DFT results

| compound | symmetry | method | density of states within about 0.2 eV of the Fermi energy [states/eV per atom] |
|---|---|---|---|
| In2Te3 | R-3m | r2SCAN+rVV10 | 0.222 |
| Ti2Hf | P-6m2 | DFT (PBEsol) | 1.034 |